Sc2ZnAl3 (space group Fmmm, no. 69); r2SCAN meta-GGA; imaginary part of the interband dielectric function at 3 eV: 16; imaginary part of the interband dielectric function at 5 eV: 10
Rb3VOF5 (space group I4mm); r2SCAN + spin-orbit coupling; spin magnetization: 0.06 T
Y3Ir2AuZn3 (space group P-62m, no. 189), 193Ir Mössbauer effect; r2SCAN meta-GGA; chemical isomer shift of Ir relative to iridium metal: 1.91 mm/s
Ba2MgAg4Zn3 (space group P-4m2, no. 115); r2SCAN meta-GGA; hyperbolic spectral bandwidth Δ(ħω): 0.00 eV; mean imaginary part of the interband dielectric function from 800 to 2500 nm: 38
Cs2RbInP2 (space group Ibam); r2SCAN + spin-orbit coupling; r²SCAN energy gap with spin-orbit interaction: 1.24 eV
Hf4Au2CN (space group P-3m1, no. 164); r2SCAN meta-GGA; computed band gap in the presence of spin-orbit coupling: 0.00 eV
Ti3CoAl3Ge2 (space group P-62m, no. 189); r2SCAN meta-GGA; local magnetic moment on Ti: 0.34 Bohr magnetons; local magnetic moment on Co: 0.73 Bohr magnetons
KNa2Bi (space group Fm-3m); r2SCAN+rVV10; E_f: -0.53 eV atom⁻¹